First-principles data

Calculations on SnSSe (Se/Sn/S, bottom to top) atop monolayer SnSe2, AbC CaB stacking (sites lettered from the bottom, anions in capitals, strained to a common lattice) with rev-vdW-DF2 (remark: not checked against measurements) yield an electrostatic potential step (vacuum above minus below) of -317.7 mV.

With HSE06-D3(BJ) on r²SCAN+rVV10 geometries, we obtain for a 5-layer stack of InSe in AbbA BccB AbbA BccB CaaC stacking (sites lettered from the bottom, anions in capitals) (remark: not checked against measurements) an electrostatic potential step (vacuum above minus below) of 1.3 mV and an out-of-plane 2D polarization (positive upward) of 0.012 pC/m.

With optB86b-vdW, we obtain for a 3-layer stack of α-In2Se3-type In2S3 (fourfold side down) in AbBcA BaAcB AbBcA stacking (sites lettered from the bottom, anions in capitals) (remark: not checked against measurements; rough, as the gap is nearly or fully closed) an electrostatic potential step (vacuum above minus below) of -2823.3 mV and an out-of-plane 2D polarization (positive upward) of -24.998 pC/m.

Calculations on a 5L MoSe2 stack with AbA BcB CaC BcB CaC stacking (sites lettered from the bottom, anions in capitals) with HSE06-D3(BJ) on r²SCAN+rVV10 geometries (remark: not checked against measurements) yield an electrostatic potential step (vacuum above minus below) of -94.8 mV and an out-of-plane 2D polarization (positive upward) of -0.839 pC/m.

With HSE06-D3(BJ) on r²SCAN+rVV10 geometries, we obtain for SnSSe on ZrS2 with the Se plane at the interface (Se-Sn-S upward), AbC BcA stacking (sites lettered from the bottom, anions in capitals, strained to a common lattice) (remark: not checked against measurements) an electrostatic potential step (vacuum above minus below) of -348.7 mV.

With HSE06-D3(BJ) on r²SCAN+rVV10 geometries, we obtain for a bilayer of MoSiGeN4 (N-Ge-N-Mo-N-Si-N from the bottom) on MoSi2N4 in AbBcBbA AbBcBbA stacking (sites lettered from the bottom, anions in capitals, strained to a common lattice) (remark: not checked against measurements) an electrostatic potential step (vacuum above minus below) of 585.5 mV.

With HSE06-D3(BJ) on r²SCAN+rVV10 geometries, we obtain for a bilayer of GaSe-type Ga2SSe (S-Ga-Ga-Se from the bottom) on ZrS2 in AbC CbbC stacking (sites lettered from the bottom, anions in capitals, strained to a common lattice) (remark: not checked against measurements) an electrostatic potential step (vacuum above minus below) of 309.0 mV.

With optB86b-vdW, we obtain for an antiparallel bilayer of GaSe-type InS on ZrSe2 midway between AbC AccA and AbC BaaB stacking (sites lettered from the bottom, anions in capitals, strained to a common lattice) (remark: not checked against measurements) an electrostatic potential step (vacuum above minus below) of -22.2 mV.